DFT results

alpha-aluminum oxide in #167, Zr–C defect pair (ZrAl–CAl), charge -1, spin 1/2, about C1 symmetry, nucleus: Al with 6 O at 1.81 to 2.04 Å, 3.13 Å from the atom with the most spin
functional: hybrid DFT (HSE06)
remark: this charge is never the stable one
²⁷Al quadrupolar coupling constant: 3.82 MHz
nuclear quadrupole coupling asymmetry η: 0.65
site spin magnetisation (Voronoi-cell integration): 0.007 electrons
spin-up minus spin-down s occupation in the atom's PAW sphere: 0.002 electrons
integrated p spin density inside the atomic PAW sphere: 0.003 electrons
atomic d spin population ρ_d (PAW sphere): 0.001 electrons

AlN (aluminum nitride), Na-on-Al substitution (NaAl), charge +1, spin 3/2, about C3v symmetry, nucleus: Al with 4 N at 1.86 to 1.90 Å, 3.22 Å from the atom with the most spin, mean of 3 alike
functional: PBEsol on HSE06 geometries
²⁷Al quadrupolar coupling constant: -2.77 MHz
site spin magnetisation (Voronoi-cell integration): 0.001 electrons